First-principles data

Formula & Case & Theory & Result \\
\hline
gaseous Al(NEt2)2⁺ & singlet, cation of: bis(diethylamido)aluminium & ωB97X-D3(BJ) & Al-N distance (center to ligand) 1.728 Å; N-Al-N angle 167 degrees \\
gaseous Al(N(CH3)2)3 & - & PBE0-D3(BJ) & Al-N distance (centre to ligand) 1.778 Å; intrinsic atomic orbital charge on the central Al 1.19 e; Bader charge on the central Al 2.43 e \\
second TS of Cl⁻-induced Al–N bond scission in aqueous Al(OH)$_2$(H$_2$O)-NHAl(OH)$_2$(H$_2$O) (a molecular model of AlN) & 3 further explicit waters, etchant at 1 mol/L, a path on which the metal first binds the new group; at this point: Al-N breaks & B3LYP-D4/C-PCM & Al-N distance (bond to the leaving group) 2.939 Å; magnitude of the imaginary frequency 98 cm-1 \\
gas-phase protolysis Al(N(CH3)2)3 + CH3OH → Al(N(CH3)2)2(CH3O) + HN(CH3)2 & - & ωB97X-D3(BJ) & Al-N distance (reacting bond in the first reactant) 1.78 Å; Al-N Mayer bond order (reacting bond in the first reactant) 1.11; Hirshfeld charge on the Al in the first reactant 0.58 e; H-O distance (reacting bond in the second reactant) 0.96 Å; H-O Mayer bond order (reacting bond in the second reactant) 0.98 \\